## hydroxylated bixbyite In2O3(111), with 3.4 bridging OH per nm², Mg atom (in C5H5Mg; bonded to 5 C, and to 2 O of the surface) of the adsorbed product of the step O-H* + MgCp2 → O-Mg(C5H5)* + CpH, coverage 0.56 per nm²
HSE06 ΔSCF on r²SCAN+rVV10 geometries results
remark: not checked against measurements; the product may have lower forms
core-level Mg 2p3/2 binding-energy shift (relative to Mg bonded to 10 C in gaseous MgCp2): -1.98 eV

## a-InZnO (In:Zn = 5:1), In atom (bonded to 6 O at 2.07 to 2.42 Å), pristine structure from quench run 3
HSE06 on r²SCAN geometries results
remark: such values missed their lab check, which had only other elements; a learned potential made the glass
quadrupole coupling C_Q of ¹¹⁵In: 152 MHz

## the product complex of the gas-phase abstraction NbF5 + GeH3 → NbF4 + GeH3F, doublet
ωB97M-V//ωB97X-D3(BJ) results
remark: not checked against measurements
enthalpy at 298 K relative to the separated reactants: -84.6 kJ/mol

## Ti(CH3NCH2)(N(CH3)2)3 adsorbed on Si/Ti-terminated Ti5Si3(0001)
rev-vdW-DF2 results
remark: the program warned about an electronic state; some starts fell apart, so it may be short-lived
shortest bond from adsorbate Ti to surface Si: 2.86 Å
shortest bond from adsorbate Ti to surface Ti: 3.25 Å
shortest bond from adsorbate C to surface Ti: 2.28 Å
shortest bond from adsorbate H to surface Ti: 2.06 Å
shortest bond from adsorbate N to surface Ti: 2.07 Å
longest Ti-N bond length within the adsorbate: 2.21 Å

## MgO, Cu_Mg defect, charge 0, spin 1/2, about D4h symmetry, nucleus: Mg with 6 O at 2.06 to 2.11 Å, 4.22 Å from the atom with the most spin, mean of 4 alike
r²SCAN on HSE06 geometries results
quadrupole coupling eQVzz/h of ²⁵Mg: -1.92 MHz
net spin on the atom (in its Voronoi cell): 0.002 electrons

## SiGe (F-43m) with Cd on 6.25% of the Si sites (1.5×10²¹ cm⁻³), ordered alloy, periodic array of neutral dopants, at the undoped r2SCAN lattice, no spin-orbit coupling
r²SCAN results
remark: not checked against measurements
shift on doping of the lowest level into which the valence band edge splits: -0.738 eV
spectral weight of the lowest level into which the valence band edge splits: 25 %
shift on doping of the second-lowest level into which the valence band edge splits: 0.506 eV
spectral weight of the second-lowest level into which the valence band edge splits: 71 %

## MoP (#187), free-standing (0001) nanofilm (thickness 3.02 nm), 19 atomic layers, Mo-terminated on both sides, ordered H adlayer of 5.5 atoms/nm² on the top surface
PBEsol on rescaled r²SCAN geometries results
remark: not checked against measurements
adsorption energy per H atom (against ½ H2, negative if bound, without zero-point energy): -0.98 eV

## SiCH3(ads) + H(ads) → CH4(ads) + Si(ads) on Si-terminated Mo5Si3(110)
optB88-vdW//rev-vdW-DF2 results
remark: not checked against measurements
reaction energy (each species adsorbed separately): 0.84 eV